Calculated properties

Compound, Symmetry, Case, Method, Remark, Result, experiment
Ti3CoPt2Ge3, R32, -, HSEsol, -, calculated band gap 0.0 eV, -
La6InAgZn4, #139, [001] axis strained uniaxially by +2.4%, r²SCAN, -, mean transverse strain -0.928 %, -
lead(IV) oxide (PbO2), #141, -, r²SCAN, -, lattice constant a 4.228 Å; lattice constant c 10.75 Å; density 8.271 g/cm³; mean distance to the nearest neighbour 2.171 Å; shortest distance from Pb to its first shell of neighbours 2.171 Å; longest distance from Pb to its first shell of neighbours 2.176 Å, PbO2 (phase not stated): density = 9375 kg/m³ (tetragonal)
CuPN2, I-42d, -, GGA-PBEsol, without LO-TO splitting, highest zone-center phonon frequency 976 cm⁻¹, -